* rhombohedral GeBi2S4 (space group No. 166): DFT (LDA) direction-averaged hole mass mh (harmonic mean) 0.142 mₑ
* monoclinic Si2TeS3 (space group No. 8): r2SCAN+D4 (remark: doubtful) direction-averaged hole mass mh (harmonic mean) 1.900 mₑ
* trigonal BiSb3Te4I4 (space group No. 156): rVV10 direction-averaged hole mass mh (harmonic mean) 0.534 mₑ, G_VRH 13.20 GPa, E_Hill 33.68 GPa, elastic tensor component C11 50.88 GPa, elastic tensor component C12 15.52 GPa, elastic tensor component C13 15.87 GPa
* Pb2ZnSeTe2 (space group I-4m2): DFT-r2SCAN direction-averaged hole mass mh (harmonic mean) 0.535 mₑ